* rhombohedral ordered Sc0.75In0.25N in R-3m, #166, (11-20) slab, 6.4 Å thick film: GGA-PBEsol γ_surf 2.4 J/m²
* tetragonal Ru2Al3 in I4/mmm, #139: r²SCAN volume 14 Å³ per atom
* FeB-type TiSi in Pnma, (010) surface, 3.6 Å film: PET-OMat-S (machine-learned potential) γ_surf 1.9 J/m²
* monoclinic ordered SnS0.5Se1.5 in Pm, #6, sheet, N = 3 layers: HSE06 computed electronic band gap 1.3 eV
* hexagonal Mg3SeTe2 in P63mc, #186, (10-10) slab, 11.7 Å thick film: GGA-PBE CBM depth below vacuum 3.5 eV
* LiO4Br, sheet: HSE06 CBM depth below vacuum 4.2 eV
* orthorhombic SiCO4 in C2221, #20, (110) slab, 13.3 Å thick film: PBE0@PBE CBM depth below vacuum 4.5 eV
* rhombohedral Ta3CoW2Mo3 in R3, #146: GGA-PBE calculated density 14.35 g/cc, average nearest-neighbor distance 2.730 angstrom, lattice parameter a 7.775 angstrom, cell parameter along the c axis 8.338 angstrom, average distance d_avg from W to the 8 nearest atoms 2.762 angstrom, average distance d_avg from Co to the 8 nearest atoms 2.751 angstrom
* trigonal Mg2ZnO3 in P-3m1, #164, V_{O}[0] (next to 6 Mg), +1.2% biaxial strain in the (0001) plane (cubic {111}), 24-atom supercell: GGA-PBE computed electronic gap between occupied and empty levels 1.010 eV
* chromium monoboride (CrB), (001) film, ~7 Å thick: GGA-PBE (remark: doubtful) density of states N(E) averaged over approximately E_F ± 0.2 eV 1.021 states/eV per atom
* InAlN2 in I-42d, (110) surface, 6.6 Å film: PBE0@PBE computed smallest direct gap 3.142 eV; vs lab value: Al0.5In0.5N (alloy, wurtzite, P63mc): optical gap = 2.56 eV (film, sputtered on sapphire, degenerate n-type 10^20-10^21 cm-3, Burstein-Moss shifted)
* tetragonal Ti2Ag in I4/mmm, #139, In_{Ag}, site fraction 1/9: GGA-PBEsol density of states N(E) averaged over approximately E_F ± 0.4 eV 0.825 states/eV per atom